{"formula": "tetragonal Zn2MgTe3", "sg": "I-4m2", "case": "(1 0 0)-oriented surface, 8.7-Å-thick slab", "xc": "MS0", "remark": "doubtful: it includes the strain energy of another functional's geometry", "surface energy [J/m2]": 0.32}
{"formula": "rhombohedral ZrS2", "sg": "R-3m", "case": "2D sheet, 3L", "xc": "HISS", "calculated band gap [eV]": 2.29, "observed": "bulk ZrS2 (phase not stated): band gap = 1.68 eV (single crystal, 298 K, indirect, E perpendicular to c, optical transmission)"}